{"compound": "Cl4 In2 Rb1 Tl1", "space_group": "P2/m, #10", "method": "r2SCAN", "bulk modulus B0 [GPa]": 21}
{"compound": "tellurium", "space_group": "C2, #5", "expt.": "Te (P3121): bulk modulus 23 GPa (298 K)", "method": "r²SCAN+D3(BJ)", "bulk modulus B0 [GPa]": 22}